DFT results

ωB97M-V/SMD//B3LYP-D4 run on the aqueous cleavage of the Ga-O bond of GaCl2(H2O)-OGa(OH)2(H2O) (a cluster model of Ga2O3) by OH⁻, 3 further explicit waters, etchant at 1 mol/L, hydrolysis (remark: this method missed its lab check; the metal has fewer neighbors than in many solids, so may react far more easily than its film; the metal may hold too few waters; ωB97M-V's barriers on metals are below measured ones; forms with a further bridge, which can be much lower, were left out) finished: Gibbs energy barrier at 25 °C (largest rise from the reactants or any minimum reached first) = 27.8 kJ/mol, log10 of the Eyring rate per bond in s⁻¹ (25 °C, 1 mol/L of etchant) = 7.9
PBE0-D3(BJ)/SMD//B3LYP-D4 run on aqueous cleavage of the Sn-O bond of Sn(OH)3-OZn(OH)(H2O)2 (a cluster model of an oxide of In, Ga, Zn or Sn, such as IGZO or ITO) by H2O2 (keeping its O-O bond), 3 further explicit waters, etchant at 1 mol/L, an alternative to the lowest path found, a path on which the metal first binds the new group (remark: this method missed its lab check; the metal has fewer neighbors than in many solids, so may react far more easily than its film; the metal may hold too few waters; ωB97M-V's barriers on metals are below measured ones; forms with a further bridge, which can be much lower, were left out) finished: Gibbs energy barrier at 25 °C (largest rise from the reactants or any minimum reached first) = 47.1 kJ/mol